First-principles data

Calculations on GaGeH3CO3 in P-31c with r²SCAN+D4 yield a G-modulus of 20 GPa and an elastic modulus of 50 GPa.

Calculations on Ca4Tc5O20 in C2/c with DFT-r2SCAN yield a G-modulus of 29 GPa and an elastic modulus of 76 GPa.

Calculations on Cs(H2S)(SeH) in Pnma with DFT-HSE06 yield a ΔHf of -0.49 eV per atom.

With DFT-r2SCAN, we obtain for the (105) surface of La9Pt26B10 in I4/mmm a workfunction of 3.92 eV.